Calculated properties

Crystal & Case & Theory & Remark & Result \\
\hline
baddeleyite-type TiO2 with 2 Zr for Ti in 8 formula units & one SQS supercell relaxed to zero stress, P1 symmetry & r2SCAN+rVV10 & not checked against measurements; the baddeleyite-type cell's phonons weren't tested & mean titanium–ligand distance 2.001 Å; effective number of nearest neighbors around Ti 6.3; mean zirconium–ligand distance 2.105 Å; effective number of nearest neighbors around Zr 6.7 \\
the reaction Al(N(CH3)2)2(CH3O)* → Al(N(CH3)2)(CH3O)* + N(CH3)2* on Al-terminated Al3Ta(110) & - & optB88-vdW//rev-vdW-DF2 & the same calculation in rev-vdW-DF2 missed its lab check & forward activation barrier from the adsorbed reactant 0.94 eV; energy of the activated complex relative to the reactant in the gas phase -2.50 eV \\